Simulation summary

1. rhombohedral Al4C3 [R-3m]: a photodiode's simulation (drift-diffusion, with HSE06's gap and AMSET on r2SCAN's bands) bandwidth-efficiency product (BEP) 0.00 GHz, QE (λ = 670 nm) 0.00 %
2. monoclinic PtCu2Y2SrBa2O10 [C2/m], temperature: 300: Boltzmann equation in the hybrid HSE06 HSE06-BTE average phonon linewidth normalized by frequency at 300 K 2.31 %, proportion of lattice thermal conductivity due to interband phonon tunnelling at 300 K (Boltzmann transport, HSE06) 13.36 %
3. Sr4ZrO6 [R-3c]: r2SCAN bulk modulus B 95 GPa
4. cubic KClO4: the Bethe-Salpeter equation for an X-ray absorption spectrum (on r2SCAN's bands) BSE-calculated cross-section σ at the first peak of the chlorine K-edge NEXAFS spectrum 1.53 Mb